{"formula": "Si(111) surface with Cl termination", "case": "reaction H2(g) + Cl* → H* + HCl(g) (exchange with a surface group; the two bonds swap partners) at a surface Si atom, 1.15 nm² surface cell", "xc": "transition-state theory on HSE06-D3(BJ)//r²SCAN+rVV10", "remark": "not checked against measurements; a higher saddle may lie on the way", "log10 of the reaction rate per free site in s⁻¹ from the gas at 1 Torr and 400 °C": -12.9, "log10 of the reaction rate per free site in s⁻¹ from the gas at 1 Torr and 600 °C": -9.0, "log10 of the reaction rate per free site in s⁻¹ from the gas at 1 Torr and 800 °C": -6.6, "log10 of the reaction rate per free site in s⁻¹ from the gas at 1 Torr and 1000 °C": -4.9}
{"formula": "α-cristobalite SiO2(101) surface with a single-silanol density of 4.9 nm⁻²", "case": "reaction O-HfCl3* + HCOOH → O-HfCl2(O2CH)* + HCl (co-reactant's ligand exchange; following O-H* + HfCl4 → O-HfCl3* + HCl; the grafted Hf is bonded to one O and one OH of the surface), 1.63 nm² surface cell", "xc": "transition-state theory on HSE06-D3(BJ)//r²SCAN+rVV10", "remark": "r2SCAN+rVV10 missed its lab check on barriers; the products lie above the transition state; the saddle may be that of another motion", "log10 of the reaction rate per free site in s⁻¹ from the gas at 1 Torr and 200 °C": 2.3, "log10 of the reaction rate per free site in s⁻¹ from the gas at 1 Torr and 300 °C": 2.1, "log10 of the reaction rate per free site in s⁻¹ from the gas at 1 Torr and 400 °C": 2.0, "log10(k/s⁻¹) from the adsorbed state at 100 °C": 2.0, "log10(k/s⁻¹) from the adsorbed state at 200 °C": 4.4, "log10(k/s⁻¹) from the adsorbed state at 300 °C": 5.9}
{"formula": "Cl-covered Ge(001)-2×1", "case": "reaction H(g) + Cl* → HCl(g) (abstraction by a radical) at a surface Ge atom, 2.56 nm² cell", "xc": "transition-state theory on RPBE//r²SCAN+rVV10", "remark": "r2SCAN+rVV10 missed its lab check on barriers", "log10 of the reaction rate per free site in s⁻¹ from the gas at 1 Torr and 300 °C": 4.8, "log10 of the reaction rate per free site in s⁻¹ from the gas at 1 Torr and 400 °C": 5.0, "log10 of the reaction rate per free site in s⁻¹ from the gas at 1 Torr and 500 °C": 5.2}
{"formula": "Si0.5Ge0.5(100)-(2×1), with one H on each dimer atom", "case": "reaction Si-H* + BCl3 → Si-BCl2* + HCl (ligand exchange on a hydrogen-ended surface), 1.22 nm² cell", "xc": "transition-state theory on RPBE//r²SCAN+rVV10", "remark": "not checked against measurements; one random arrangement of the alloy", "log10 of the reaction rate per free site in s⁻¹ from the gas at 1 Torr and 100 °C": -23.9, "log10 of the reaction rate per free site in s⁻¹ from the gas at 1 Torr and 200 °C": -18.4, "log10 of the reaction rate per free site in s⁻¹ from the gas at 1 Torr and 300 °C": -14.8, "log10 of the reaction rate per free site in s⁻¹ from the gas at 1 Torr and 400 °C": -12.2}